Computed values

GGA-PBE predicts that orthorhombic NbTa3Ge4 (Pmmm) has a density of states within about 0.2 eV of the Fermi energy of 0.458 states/eV per atom.
LDA gives cubic PtAu4 (Im-3m) (cell parameters taken from PtHg4) (remark: doubtful) a density of states within about 0.2 eV of the Fermi energy of 0.531 states/eV per atom.